{"formula": "KTaF6", "sg": "R-3m", "xc": "r2SCAN+rVV10", "remark": "doubtful: it includes the strain energy of another functional's geometry", "ΔEf [eV/atom]": -3.4}
{"formula": "CrPt6Pb", "sg": "P4/mmm, tetragonal", "xc": "LDA", "remark": "doubtful: it includes the strain energy of another functional's geometry", "ΔEf [eV/atom]": -0.1}
{"formula": "AgIn8", "sg": "I4/mmm, tetragonal", "xc": "PET-OMAD-S (machine-learned potential)", "ΔEf [eV/atom]": 0.0}
{"formula": "Pb8S5SeTe2", "sg": "P2/m, monoclinic", "xc": "r²SCAN", "ΔEf [eV/atom]": -0.6}
{"formula": "Sr2Zn3Ge5", "sg": "P-4m2, tetragonal", "xc": "PBEsol", "ΔEf [eV/atom]": -0.3}
{"formula": "CO2", "sg": "P42/mnm", "xc": "r2SCAN+D4", "ΔEf [eV/atom]": -1.4}
{"formula": "CaYAu2Sn2", "sg": "P-3m1, trigonal", "xc": "r2SCAN+D3(BJ)", "ΔEf [eV/atom]": -0.8}
{"formula": "BaLa2MgS5", "sg": "I4/mcm, tetragonal", "xc": "PET-OMat-S (machine-learned potential)", "ΔEf [eV/atom]": -2.0}
{"formula": "NbV4Rh5", "sg": "P4/mmm, tetragonal", "xc": "PET-OMat-S (machine-learned potential)", "ΔEf [eV/atom]": -0.4}
{"formula": "Ti6W5Ru", "sg": "Immm", "xc": "PBEsol", "ΔEf [eV/atom]": -0.1}
{"formula": "Fe3TlGe2", "sg": "P6/mmm, hexagonal", "xc": "PBEsol", "remark": "not the ground state", "ΔEf [eV/atom]": 0.0}
{"formula": "Mn2Co4AlSn", "sg": "R-3m, rhombohedral", "xc": "optB88-vdW", "remark": "doubtful: it includes the strain energy of another functional's geometry", "ΔEf [eV/atom]": -0.2}
{"formula": "Sb2Ga2S3Te3", "sg": "R3m, rhombohedral", "xc": "rev-vdW-DF2", "ΔEf [eV/atom]": -0.3}
{"formula": "LaPdAl", "sg": "C2/m, monoclinic", "xc": "PBEsol", "ΔEf [eV/atom]": -0.7}
{"formula": "AuCu2In2", "sg": "I4mm, tetragonal", "xc": "optB88-vdW", "remark": "doubtful: it includes the strain energy of another functional's geometry", "ΔEf [eV/atom]": 0.1}
{"formula": "InCdGaF6", "sg": "P312, trigonal", "xc": "SCAN", "remark": "doubtful: it includes the strain energy of another functional's geometry", "ΔEf [eV/atom]": -2.4}
{"formula": "BaAg2HfTeS2Se", "sg": "P1, triclinic", "xc": "LDA", "remark": "doubtful: it includes the strain energy of another functional's geometry", "ΔEf [eV/atom]": -1.0}
{"formula": "HgGaSbTe", "sg": "R3m, rhombohedral", "xc": "rSCAN", "ΔEf [eV/atom]": -0.2}
{"formula": "C10H10Cl2HgN6O2", "sg": "P-1, triclinic", "xc": "r2SCAN+D3(BJ)", "ΔEf [eV/atom]": -0.3}
{"formula": "Ni2Sn3", "sg": "P-3m1", "xc": "MS1", "remark": "doubtful: it includes the strain energy of another functional's geometry", "ΔEf [eV/atom]": -0.1}
{"formula": "Sc4FeZn3", "sg": "P4/mmm, tetragonal", "xc": "HSE06", "ΔEf [eV/atom]": -0.2}
{"formula": "La2AlSi2", "sg": "Immm, orthorhombic", "xc": "MACE-MPA-0 (machine-learned potential)", "ΔEf [eV/atom]": -0.7}
{"formula": "Mo2CoNiSi2", "sg": "F-43m, cubic", "xc": "PBEsol", "ΔEf [eV/atom]": -0.1}
{"formula": "In5N2P2Sb", "sg": "I-4m2, tetragonal", "xc": "PET-OMat-S (machine-learned potential)", "ΔEf [eV/atom]": 0.1}
{"formula": "SrPdTl", "sg": "P-62m, hexagonal", "xc": "MS0", "ΔEf [eV/atom]": -0.6}
{"formula": "Tl2VSCl5", "sg": "I4mm, tetragonal", "xc": "r²SCAN", "ΔEf [eV/atom]": -1.2}
{"formula": "Rh4As4Te3Se", "sg": "R3, rhombohedral", "xc": "LAK", "remark": "doubtful: it includes the strain energy of another functional's geometry", "ΔEf [eV/atom]": -0.5}
{"formula": "In7GaP5Sb3", "sg": "R3m, rhombohedral", "xc": "PBEsol", "ΔEf [eV/atom]": -0.1}
{"formula": "CGe2Si5", "sg": "Pmm2, orthorhombic", "xc": "PET-OMAD-S (machine-learned potential)", "ΔEf [eV/atom]": 0.2}
{"formula": "RhLi7", "sg": "Fm-3m, cubic", "xc": "PET-OMat-S (machine-learned potential)", "ΔEf [eV/atom]": 0.0}
{"formula": "Na4K2I5Cl", "sg": "C2/m", "xc": "r²SCAN", "ΔEf [eV/atom]": -1.7}
{"formula": "Pd3Au2Ga2", "sg": "C2/m, monoclinic", "xc": "vdW-DF2", "remark": "doubtful: it includes the strain energy of another functional's geometry", "ΔEf [eV/atom]": -0.2}